Within r2SCAN+rVV10//rev-vdW-DF2, CH3CH2C* → CH3CHC* + H* on the Si-terminated (10-11) surface of hexagonal MoSi2 (remark: not checked against measurements) is found to have a reaction energy (each species adsorbed separately) of -0.18 eV.